DFT results

Compound	Space group	System	Functional	Remark	Nuclear quadrupole coupling constant of ⁵⁵Mn [MHz]
diamond-cubic Ge	Fd-3m	Mn interstitial, at the measured lattice, charge +2, spin 5/2, about Td symmetry, nucleus: Mn with 10 Ge at 2.57 to 2.88 Å, part of the defect and with the most spin	DD-PBE0 on HSE06 geometries	not checked against measurements	0.00